First-principles data

## hydroxylated hexagonal La2O3(0001), with 10.0 OH per nm², reaction O-AlMe(OiPr)* + H2O → O-Al(OH)(OiPr)* + CH4 (co-reactant's ligand exchange; following O-H* + AlMe2(OiPr) → O-AlMe(OiPr)* + CH4; the grafted Al is bonded to one O and one OH of the surface), 1.20 nm² cell
transition-state theory on ωB97M-V//r2SCAN+rVV10 results
remark: r2SCAN+rVV10 missed its lab check on barriers
log10 of the rate constant in s⁻¹ from the adsorbed state at 300 °C: 1.9
log10 of the rate constant in s⁻¹ from the adsorbed state at 400 °C: 3.5

## β-Si3N4(0001) with 6.0 NH2 and 6.0 NH per nm², reaction N-Si(SiCl3)(NH2)2* + NH3 → N-Si(NH2)3* + SiHCl3 (co-reactant's ligand exchange; following N-H* + Si2Cl6 → N-Si(SiCl3)Cl2* + HCl and then N-Si(SiCl3)Cl2* + NH3 → N-Si(SiCl3)Cl(NH2)* + HCl and then N-Si(SiCl3)Cl(NH2)* + NH3 → N-Si(SiCl3)(NH2)2* + HCl; the grafted Si is bonded to one NH of the surface; SiCl3 = trichlorosilyl), 1.50 nm² cell
transition-state theory on HSE06-D3(BJ)//r2SCAN+rVV10 with a ωB97M-V cluster correction results
remark: r2SCAN+rVV10 missed its lab check on barriers
log10 of the rate constant (s⁻¹) for reaction from the adsorbed state at 300 °C: 5.0
log10 of the rate constant (s⁻¹) for reaction from the adsorbed state at 400 °C: 5.8

## clean monoclinic HfO2(-111), reaction N2H4 → NHNH2* + H* (dissociative adsorption), simulation cell of area 1.31 nm²
transition-state theory on HSE06-D3(BJ)//r2SCAN+rVV10 results
remark: r2SCAN+rVV10 missed its lab check on barriers; a higher saddle may lie on the way
log10 of the rate constant (s⁻¹) for reaction from the adsorbed state at 100 °C: 4.2
log10 of the rate constant (s⁻¹) for reaction from the adsorbed state at 200 °C: 6.0
log10 of the rate constant (s⁻¹) for reaction from the adsorbed state at 300 °C: 7.2
log10 of the rate constant (s⁻¹) for reaction from the adsorbed state at 400 °C: 8.1

## Ge(110) with a single hydrogen atom chemisorbed on each first-layer germanium atom, etch step (*Ge)(*GeH)GeF2 + HF(g) + HF(g) → (*GeH)GeF3 + *GeH + HF(g) (HF breaking the Ge-Ge back bond, with a second HF as the proton's relay; once the site has reacted with 1 HF), in-plane cell area of 1.36 nm²
transition-state theory on HSE06-D3(BJ)//r2SCAN+rVV10 with a ωB97M-V cluster correction results
remark: r2SCAN+rVV10 missed its lab check on barriers; a higher saddle may lie on the way; the relay never takes the proton
log10 of the rate constant in s⁻¹ for reaction from the adsorbed state at 25 °C: -18.3
log10 of the rate constant in s⁻¹ for reaction from the adsorbed state at 250 °C: -5.0
log10 of the rate constant in s⁻¹ for reaction from the adsorbed state at 600 °C: 2.0

## hydroxylated (101) surface of α-cristobalite SiO2 with 4.9 single silanol groups nm⁻², etch step (*NH)(*O)2SiF + HF(g) + NH3(g) → (*O)2SiF2···*NH2 + NH3(g) (HF adding across the Si-N back bond, with NH3 as the proton's relay; NH in place of one of the site's O neighbours), cell area 1.63 nm²
transition-state theory on ωB97M-V//r2SCAN+rVV10 with a CCSD(T) cluster correction results
remark: r2SCAN+rVV10 missed its lab check on barriers; a higher saddle may lie on the way; the products lie above the transition state; the saddle covers only a later part of the step
log10 of the rate constant (s⁻¹) from the adsorbed state at 25 °C: 3.8
log10 of the rate constant (s⁻¹) from the adsorbed state at 250 °C: 7.6
log10 of the rate constant (s⁻¹) from the adsorbed state at 600 °C: 9.6

## pristine GaAs(110) surface, reaction AlMe3 → AlMe2* + Me* (dissociative adsorption), surface supercell of 1.35 nm²
transition-state theory on ωB97M-V//r2SCAN+rVV10 results
remark: r2SCAN+rVV10 missed its lab check on barriers
log10 of the rate constant in s⁻¹ from the adsorbed state at 100 °C: 10.2
log10 of the rate constant in s⁻¹ from the adsorbed state at 200 °C: 10.8
log10 of the rate constant in s⁻¹ from the adsorbed state at 300 °C: 11.1
log10 of the rate constant in s⁻¹ from the adsorbed state at 400 °C: 11.4

## otherwise clean Si0.5Ge0.5(001)-(2×1) strained to the Si lattice constant (−2.0%), reaction SiCl2* → SiCl* + Cl* (decomposition of an adsorbed fragment; the group's Cl moves to a surface Si atom that is two bonds from its site) bridging the two atoms of one dimer (Si and Si), surface supercell of 2.36 nm²
transition-state theory on rev-vdW-DF2//r2SCAN+rVV10 results
remark: r2SCAN+rVV10 missed its lab check on barriers; may be too high, as neighbouring dimers tilt alike at a saddle; one random arrangement of the alloy
log₁₀ of the first-order rate constant for barrier crossing at 400 °C, in s⁻¹: 10.1
log₁₀ of the first-order rate constant for barrier crossing at 600 °C, in s⁻¹: 10.7
log₁₀ of the first-order rate constant for barrier crossing at 800 °C, in s⁻¹: 11.1
log₁₀ of the first-order rate constant for barrier crossing at 1000 °C, in s⁻¹: 11.3

## unpassivated Al(111) surface, reaction W(CO)5* → W(CO)4* + CO* (further dissociation; following W(CO)6 → W(CO)5* + CO*; the grafted W is bonded to three Al of the surface), surface supercell of 1.10 nm²
transition-state theory on rev-vdW-DF2//r2SCAN+rVV10 results
remark: not checked against measurements
log₁₀ of the first-order rate constant for barrier crossing at 100 °C, in s⁻¹: 5.8
log₁₀ of the first-order rate constant for barrier crossing at 200 °C, in s⁻¹: 7.4
log₁₀ of the first-order rate constant for barrier crossing at 300 °C, in s⁻¹: 8.4
log₁₀ of the first-order rate constant for barrier crossing at 400 °C, in s⁻¹: 9.1

## zb-ZnS(110), bare, etch step ClF3(g) → ClF2 (on 1 S and 1 Zn) + F (on 1 Zn) (ClF3 breaking its Cl-F bond), cell area 1.22 nm²
transition-state theory on r2SCAN+rVV10 results
remark: not checked against measurements; a barrierless path may exist
log10 of the rate constant (s⁻¹) from the adsorbed state at 25 °C: 11.1
log10 of the rate constant (s⁻¹) from the adsorbed state at 250 °C: 11.6
log10 of the rate constant (s⁻¹) from the adsorbed state at 600 °C: 11.9

## Si(100)-2×1 saturated with coadsorbed OH and H (one pair per dimer, all OH on one side of the row), reaction O-H* + O-SiH(NMe2)2* → (O)2SiH(NMe2)* + HNMe2 (later ligand exchange; following O-H* + SiH(NMe2)3 → O-SiH(NMe2)2* + HNMe2; the grafted Si is bonded to one O of the surface), simulation cell of area 1.18 nm²
transition-state theory on HSE06-D3(BJ)//r2SCAN+rVV10 with a ωB97M-V cluster correction results
remark: r2SCAN+rVV10 missed its lab check on barriers; may be largely strain
base-10 logarithm of the rate constant in s⁻¹ for crossing the activation barrier at 100 °C: -0.1
base-10 logarithm of the rate constant in s⁻¹ for crossing the activation barrier at 200 °C: 2.7
base-10 logarithm of the rate constant in s⁻¹ for crossing the activation barrier at 300 °C: 4.5
base-10 logarithm of the rate constant in s⁻¹ for crossing the activation barrier at 400 °C: 5.8

## hydroxylated anatase TiO2(001), with 4.7 terminal OH per nm², reaction O-TiF3* + H2O → O-TiF2(OH)* + HF (co-reactant's ligand exchange; following O-H* + TiF4 → O-TiF3* + HF; the grafted Ti is bonded to one O and one OH of the surface), 1.28 nm² cell
transition-state theory on rev-vdW-DF2//r2SCAN+rVV10 results
remark: r2SCAN+rVV10 missed its lab check on barriers; the products lie above the transition state
log10 of the rate constant in s⁻¹ from the adsorbed state at 300 °C: 6.2
log10 of the rate constant in s⁻¹ from the adsorbed state at 400 °C: 7.1

## hydroxylated α-Al2O3 substrate, (0001) face, bridging OH site density 15.3 nm⁻², reaction Co(CO)3(NO) → Co(CO)2(NO)* + CO (neutral ligand's displacement), surface supercell of 1.37 nm²
transition-state theory on HSE06-D3(BJ)//r2SCAN+rVV10 results
remark: not checked against measurements; its electronic state is in doubt
log10 of the rate constant in s⁻¹ from the adsorbed state at 300 °C: 2.5
log10 of the rate constant in s⁻¹ from the adsorbed state at 400 °C: 4.1

## amorphous-state HfOF2, ligand transfer F* + Sn(acac)2 → acac* + SnF(acac), which hands acac to a top Hf atom (originally bonded to 6 F), cell area 1.39 nm²
transition-state theory on r2SCAN+rVV10 results
remark: this method missed its lab check on barriers; a lower path may exist; one site of one small amorphous model; the products lie above the transition state
log10 of the rate constant (s⁻¹) from the adsorbed state at 150 °C: 10.3
log10 of the rate constant (s⁻¹) from the adsorbed state at 250 °C: 10.7
log10 of the rate constant (s⁻¹) from the adsorbed state at 350 °C: 11.0

## GaN(10-10), with one NH2 on each top Ga and one H on each top N, reaction NH2* + N2H4 → NHNH2* + NH3 (surface group's replacement), 0.99 nm² cell
transition-state theory on rev-vdW-DF2//r2SCAN+rVV10 results
remark: not checked against measurements; a lower path may exist
log10 of the rate constant in s⁻¹ from the adsorbed state at 300 °C: -2.7
log10 of the rate constant in s⁻¹ from the adsorbed state at 400 °C: -0.4

## OH-covered wurtzite ZnO(0001) with 5.6 bridging OH groups per nm², reaction O-In(NMe2)2* + H2O → O-In(NMe2)(OH)* + HNMe2 (co-reactant's ligand exchange; following O-H* + In(NMe2)3 → O-In(NMe2)2* + HNMe2; the grafted In is bonded to one O and one OH of the surface), surface supercell of 1.08 nm²
transition-state theory on RPBE//r2SCAN+rVV10 results
remark: r2SCAN+rVV10 missed its lab check on barriers; a barrierless path may exist; the polar slab has an unscreened field; the products lie above the transition state; the reference surface relaxed to a lower form; this method's largest rise lies between other states
lg(k/s⁻¹), intermediate → TS, at 100 °C: 11.6
lg(k/s⁻¹), intermediate → TS, at 200 °C: 11.9
lg(k/s⁻¹), intermediate → TS, at 300 °C: 12.2

## α-AlF3(01-12) with one added AlF3 unit, ligand transfer F* + AlCl(CH3)2 → Cl* + AlF(CH3)2, which hands Cl to the added Al atom (originally bonded to 5 F), 1.92 nm² cell
transition-state theory on rev-vdW-DF2//r2SCAN+rVV10 results
remark: r2SCAN+rVV10 missed its lab check on barriers; a higher saddle may lie on the way; a more strongly bound state lies off this path; the barrier may be largely the molecule's release from another site; the products lie above the transition state
log10 of the rate constant (s⁻¹) from the adsorbed state at 150 °C: -5.4
log10 of the rate constant (s⁻¹) from the adsorbed state at 250 °C: -1.7
log10 of the rate constant (s⁻¹) from the adsorbed state at 350 °C: 0.9

## Ru(10-10) with 1.1 O per nm² on its terrace, etch step *RuO3 + *O → RuO4(g) (the Ru is an adatom, and takes O from the terrace), 0.92 nm² cell
transition-state theory on RPBE//r2SCAN+rVV10 results
remark: not checked against measurements; a higher saddle may lie on the way; its electronic state is in doubt; r2SCAN+rVV10's magnetism here may be an artefact; the products lie above the transition state; the saddle may be that of another motion
log10 of the barrier-crossing rate constant in s⁻¹ at 25 °C: 2.8
log10 of the barrier-crossing rate constant in s⁻¹ at 250 °C: 7.1
log10 of the barrier-crossing rate constant in s⁻¹ at 600 °C: 9.4

## fluorinated (-111) surface of monoclinic ZrO2 with 18.0 F atoms per nm², ligand transfer F* + AlH(CH3)2 → H* + AlF(CH3)2, which hands H to a top Zr atom (originally bonded to 5 F and 3 O), cell area 1.33 nm²
transition-state theory on HSE06-D3(BJ)//r2SCAN+rVV10 results
remark: r2SCAN+rVV10 missed its lab check on barriers; a higher saddle may lie on the way; a lower path may exist; the products lie above the transition state; the saddle may be that of another motion; the starting site has a lower form; the surface is metastable, as it has a lower form
log10 of the rate constant (s⁻¹) from the adsorbed state at 150 °C: 3.7
log10 of the rate constant (s⁻¹) from the adsorbed state at 250 °C: 5.4
log10 of the rate constant (s⁻¹) from the adsorbed state at 350 °C: 6.5

## clean Si(001)-2×1 with +3.0% in-plane biaxial strain, reaction In (second layer) + Si (top layer) → In (top layer) + Si (second layer) (direct exchange between the top two layers; the two bonded atoms swap places directly, with no adatom or vacancy to help), surface supercell of 2.51 nm²
transition-state theory on RPBE//r2SCAN+rVV10 results
remark: not checked against measurements; a bare dimer is flat rather than buckled in some state; its electronic state is in doubt; on this stretched face a flat dimer may be lower
log₁₀ of the first-order rate constant for barrier crossing at 400 °C, in s⁻¹: 7.3
log₁₀ of the first-order rate constant for barrier crossing at 600 °C, in s⁻¹: 8.7
log₁₀ of the first-order rate constant for barrier crossing at 800 °C, in s⁻¹: 9.6
log₁₀ of the first-order rate constant for barrier crossing at 1000 °C, in s⁻¹: 10.2

## unpassivated Ir(111) surface, reaction F* + SiMe3* → SiMe3F (ligand's removal by a reducing agent's fragment; following SiMe3F → SiMe3* + F*; the grafted Si is bonded to one Ir of the surface), surface supercell of 1.02 nm²
transition-state theory on r2SCAN+rVV10 results
remark: not checked against measurements
log₁₀ of the first-order rate constant for barrier crossing at 100 °C, in s⁻¹: 5.4
log₁₀ of the first-order rate constant for barrier crossing at 200 °C, in s⁻¹: 7.0
log₁₀ of the first-order rate constant for barrier crossing at 300 °C, in s⁻¹: 8.0
log₁₀ of the first-order rate constant for barrier crossing at 400 °C, in s⁻¹: 8.7

## HfF4(100) with one added HfF4 unit, ligand transfer F* + Hacac → acac* + HF, which hands acac to the added Hf atom (originally bonded to 6 F), 1.52 nm² cell
transition-state theory on HSE06-D3(BJ)//r2SCAN+rVV10 results
remark: r2SCAN+rVV10 missed its lab check on barriers; a higher saddle may lie on the way; a lower path may exist
log10 of the rate constant (s⁻¹) from the adsorbed state at 150 °C: -6.9
log10 of the rate constant (s⁻¹) from the adsorbed state at 250 °C: -3.1
log10 of the rate constant (s⁻¹) from the adsorbed state at 350 °C: -0.5

## Ta(110) with a terrace Cl density of 4.9 per nm², etch step *TaCl2 + *Cl → TaCl3(g) (the Ta is an adatom, and takes Cl from the terrace), cell area 1.23 nm²
transition-state theory on rev-vdW-DF2//r2SCAN+rVV10 results
remark: not checked against measurements; a higher saddle may lie on the way; the products lie above the transition state
log10 of the barrier-crossing rate constant in s⁻¹ at 25 °C: 4.9
log10 of the barrier-crossing rate constant in s⁻¹ at 250 °C: 8.1
log10 of the barrier-crossing rate constant in s⁻¹ at 600 °C: 9.8

## InN(000-1):H, reaction Al(CH3)3(g) + H* → Al(CH3)2* + CH4(g) (exchange with a surface group; the molecule's C atom bonds to the surface group's H atom, and the rest of the molecule stays on the surface) at a surface N atom, H coverage of 3/4 monolayer, surface supercell of 1.30 nm²
transition-state theory on r2SCAN+rVV10 results
remark: not checked against measurements
log10 of the rate constant in s⁻¹ from the adsorbed state at 400 °C: 3.2
log10 of the rate constant in s⁻¹ from the adsorbed state at 550 °C: 5.1
log10 of the rate constant in s⁻¹ from the adsorbed state at 700 °C: 6.5

## InP (110) surface, otherwise clean, reaction Cl* + H* → HCl(g) (recombinative desorption) at two top atoms that face each other across a trough (In-Cl and P-H), surface supercell of 1.47 nm²
transition-state theory on RPBE//r2SCAN+rVV10 results
remark: r2SCAN+rVV10 missed its lab check on barriers; the saddle may be that of another motion
log₁₀ of the first-order rate constant for barrier crossing at 400 °C, in s⁻¹: 7.2
log₁₀ of the first-order rate constant for barrier crossing at 550 °C, in s⁻¹: 8.4
log₁₀ of the first-order rate constant for barrier crossing at 700 °C, in s⁻¹: 9.3

## otherwise clean GaN(10-10), one In in the nearest like top site (not bonded to the site), reaction CH3* + H* → CH4(g) (recombinative desorption) at two bonded surface atoms (Ga-CH3 and N-H), surface supercell of 1.32 nm²
transition-state theory on r2SCAN+rVV10 results
remark: this method missed its lab check on barriers
log₁₀ of the first-order rate constant for barrier crossing at 700 °C, in s⁻¹: 1.4
log₁₀ of the first-order rate constant for barrier crossing at 900 °C, in s⁻¹: 3.4
log₁₀ of the first-order rate constant for barrier crossing at 1100 °C, in s⁻¹: 4.9

## Ge(111) surface with its remaining dangling bonds terminated by H, reaction CH3* + H* → CH4(g) (recombinative desorption) at two neighbouring top atoms (Ge-CH3 and Sn-H), surface supercell of 1.25 nm²
transition-state theory on rev-vdW-DF2//r2SCAN+rVV10 results
remark: r2SCAN+rVV10 missed its lab check on barriers
log₁₀ of the first-order rate constant for barrier crossing at 300 °C, in s⁻¹: -3.7
log₁₀ of the first-order rate constant for barrier crossing at 400 °C, in s⁻¹: -1.1
log₁₀ of the first-order rate constant for barrier crossing at 500 °C, in s⁻¹: 0.7

## clean AlAs (110), reaction Mg (adatom) + Al (top layer) → Mg (top layer) + Al (adatom) (an adatom's exchange into the top layer), surface supercell of 1.36 nm²
transition-state theory on RPBE//r2SCAN+rVV10 results
remark: not checked against measurements
log₁₀ of the first-order rate constant for barrier crossing at 400 °C, in s⁻¹: 3.3
log₁₀ of the first-order rate constant for barrier crossing at 550 °C, in s⁻¹: 5.1
log₁₀ of the first-order rate constant for barrier crossing at 700 °C, in s⁻¹: 6.4

## CuCl(110) surface, ligand transfer Cl* + Ga(CH3)3 → CH3* + GaCl(CH3)2, which hands CH3 to a top Cu atom (originally bonded to 3 Cl), cell area 1.60 nm²
transition-state theory on HSE06-D3(BJ)//r2SCAN+rVV10 results
remark: r2SCAN+rVV10 missed its lab check on barriers; a higher saddle may lie on the way; a lower path may exist; other bonds change too; the products lie above the transition state; the whole slab distorted, so it may not be the real surface
log10 of the rate constant (s⁻¹) from the adsorbed state at 150 °C: -3.8
log10 of the rate constant (s⁻¹) from the adsorbed state at 250 °C: -0.8
log10 of the rate constant (s⁻¹) from the adsorbed state at 350 °C: 1.2